{"compound": "SiC", "space_group": "P6₃mc", "system": "(0001) plane strained biaxially by +1.6%", "method": "PET-OMAD-S (machine-learned potential)", "E_strain [meV/atom]": 9.134, "mean in-plane stress σ_∥ (positive = tensile) [GPa]": 8.575}
{"compound": "Mo4SSeTe6", "space_group": "P3m1", "system": "+1.6% biaxial strain in the (0001) plane, other dimensions held", "method": "rev-vdW-DF2", "E_strain [meV/atom]": 5.969, "mean in-plane stress σ_∥ (positive = tensile) [GPa]": 2.550}